{"formula": "MgAl2O4 spinel", "sg": "Fd-3m", "case": "N on O's site", "xc": "DD-RSH-CAM", "nearest-neighbour distance dNN of N (neighbour: O), charge +2 [Å]": 1.41, "displacement of N from the lattice site in charge state +2 [Å]": 0.94, "nearest-neighbour distance dNN of N (neighbour: Mg), charge +1 [Å]": 2.00, "displacement of N from the lattice site in charge state +1 [Å]": 0.31, "nearest-neighbour distance dNN of N (neighbour: Al), charge 0 [Å]": 1.94, "displacement of N from the lattice site in charge state 0 [Å]": 0.02}
{"formula": "HfZrO4", "sg": "P21, #4", "case": "substitutional nitrogen on the oxygen site (NO), ordered alloy, 2a site coordinated by 2 Zr, 1 Hf and 1 O at an average distance of 2.21 Å", "xc": "DD-RSH-CAM", "nearest-neighbour distance dNN of N (neighbour: O), charge +2 [Å]": 1.37, "displacement of N from the lattice site in charge state +2 [Å]": 1.03, "nearest-neighbour distance dNN of N (neighbour: O), charge +1 [Å]": 1.50, "displacement of N from the lattice site in charge state +1 [Å]": 0.36, "nearest-neighbour distance dNN of N (neighbour: Zr), charge 0 [Å]": 2.11, "displacement of N from the lattice site in charge state 0 [Å]": 0.02}
{"formula": "Pb2ZrTiO6", "sg": "R3m, #160", "case": "substitutional nitrogen on the oxygen site (NO), 9b site bonded to 1 Zr, 1 Ti and 1 Pb, average bond length 2.19 Å", "xc": "DFT (r2SCAN)", "nearest-neighbour distance dNN of N (neighbour: O), charge +5 [Å]": 1.30, "displacement of N from the lattice site in charge state +5 [Å]": 2.16, "nearest-neighbour distance dNN of N (neighbour: O), charge +4 [Å]": 1.37, "displacement of N from the lattice site in charge state +4 [Å]": 1.84, "nearest-neighbour distance dNN of N (neighbour: Ti), charge -1 [Å]": 1.93, "displacement of N from the lattice site in charge state -1 [Å]": 0.05}
{"formula": "rhombohedral YOF", "sg": "R-3m", "case": "N on F's site", "xc": "hybrid DFT (HSE06)", "nearest-neighbour distance dNN of N (neighbour: O), charge +4 [Å]": 1.24, "displacement of N from the lattice site in charge state +4 [Å]": 0.39, "nearest-neighbour distance dNN of N (neighbour: O), charge +3 [Å]": 1.35, "displacement of N from the lattice site in charge state +3 [Å]": 0.25, "nearest-neighbour distance dNN of N (neighbour: O), charge +2 [Å]": 1.25, "displacement of N from the lattice site in charge state +2 [Å]": 1.33}
{"formula": "bixbyite In2O3", "sg": "Ia-3, #206", "case": "substitutional nitrogen on the oxygen site (NO)", "xc": "hybrid DFT (HSE06)", "remark": "this charge state isn't settled", "nearest-neighbour distance dNN of N (neighbour: O), charge +3 [Å]": 1.26, "displacement of N from the lattice site in charge state +3 [Å]": 0.89, "nearest-neighbour distance dNN of N (neighbour: O), charge +2 [Å]": 1.39, "displacement of N from the lattice site in charge state +2 [Å]": 0.78, "nearest-neighbour distance dNN of N (neighbour: In), charge 0 [Å]": 2.14, "displacement of N from the lattice site in charge state 0 [Å]": 0.14}
{"formula": "rutile GeO2", "case": "nitrogen at an interstitial site (N_i)", "xc": "DD-RSH-CAM", "nearest-neighbour distance dNN of N (neighbour: O), charge +1 [Å]": 1.17, "nearest-neighbour distance dNN of N (neighbour: O), charge 0 [Å]": 1.27, "nearest-neighbour distance dNN of N (neighbour: O), charge -1 [Å]": 1.36}
{"formula": "monoclinic HfO2", "sg": "P21/c, #14", "case": "nitrogen at an interstitial site (N_i)", "xc": "DD-RSH-CAM", "nearest-neighbour distance dNN of N (neighbour: O), charge +3 [Å]": 1.23, "nearest-neighbour distance dNN of N (neighbour: O), charge +2 [Å]": 1.34, "nearest-neighbour distance dNN of N (neighbour: O), charge +1 [Å]": 1.41, "nearest-neighbour distance dNN of N (neighbour: O), charge 0 [Å]": 1.39, "nearest-neighbour distance dNN of N (neighbour: O), charge -1 [Å]": 1.48}
{"formula": "rutile (TiO2)", "case": "substitutional nitrogen on the oxygen site (NO)", "xc": "hybrid DFT (HSE06)", "remark": "this charge state isn't settled", "nearest-neighbour distance dNN of N (neighbour: O), charge +5 [Å]": 1.38, "displacement of N from the lattice site in charge state +5 [Å]": 1.75, "nearest-neighbour distance dNN of N (neighbour: O), charge +4 [Å]": 1.33, "displacement of N from the lattice site in charge state +4 [Å]": 1.35, "nearest-neighbour distance dNN of N (neighbour: Ti), charge -1 [Å]": 1.87, "displacement of N from the lattice site in charge state -1 [Å]": 0.01}
{"formula": "hexagonal La2O3", "sg": "P-3m1", "case": "N on O's site, on the 1a site with 6 La + 6 O neighbours at a mean 2.94 Å", "xc": "DD-RSH-CAM", "remark": "this charge state isn't settled", "nearest-neighbour distance dNN of N (neighbour: O), charge +3 [Å]": 1.23, "displacement of N from the lattice site in charge state +3 [Å]": 0.27, "nearest-neighbour distance dNN of N (neighbour: O), charge +2 [Å]": 1.36, "displacement of N from the lattice site in charge state +2 [Å]": 0.14, "nearest-neighbour distance dNN of N (neighbour: La), charge 0 [Å]": 2.77, "displacement of N from the lattice site in charge state 0 [Å]": 0.00}
{"formula": "LiNbO3-type LiTaO3", "case": "substitutional nitrogen on the oxygen site (NO)", "xc": "DD-RSH-CAM", "nearest-neighbour distance dNN of N (neighbour: O), charge +5 [Å]": 1.22, "displacement of N from the lattice site in charge state +5 [Å]": 1.52, "nearest-neighbour distance dNN of N (neighbour: O), charge +4 [Å]": 1.33, "displacement of N from the lattice site in charge state +4 [Å]": 1.55, "nearest-neighbour distance dNN of N (neighbour: Ta), charge -1 [Å]": 1.87, "displacement of N from the lattice site in charge state -1 [Å]": 0.04}
{"formula": "B-Ta2O5", "sg": "C2/c", "case": "interstitial N", "xc": "DD-RSH-CAM", "remark": "this charge state isn't settled", "nearest-neighbour distance dNN of N (neighbour: O), charge +3 [Å]": 1.23, "nearest-neighbour distance dNN of N (neighbour: O), charge 0 [Å]": 1.26, "nearest-neighbour distance dNN of N (neighbour: O), charge -1 [Å]": 1.44, "nearest-neighbour distance dNN of N (neighbour: Ta), charge -3 [Å]": 2.11}
{"formula": "ceria (CeO2)", "sg": "Fm-3m", "case": "N on O's site", "xc": "DD-RSH-CAM", "remark": "this charge state isn't settled", "nearest-neighbour distance dNN of N (neighbour: O), charge +5 [Å]": 1.24, "displacement of N from the lattice site in charge state +5 [Å]": 2.36, "nearest-neighbour distance dNN of N (neighbour: O), charge +4 [Å]": 1.34, "displacement of N from the lattice site in charge state +4 [Å]": 2.42, "nearest-neighbour distance dNN of N (neighbour: O), charge +3 [Å]": 1.24, "displacement of N from the lattice site in charge state +3 [Å]": 0.27}